DFT results

Crystal & System & Method & Remark & Energy change on moving the solute from a substitutional site in bulk RuAl to the most stable segregation site [eV] \\
\hline
substitutional Ta on the Al site at the Σ3 (112)[1-10] symmetric tilt grain boundary of CsCl-type RuAl & 1 solute atom per 0.87 nm² & r2SCAN meta-GGA & not checked against measurements; the host has moments that may be an artifact & -0.13 \\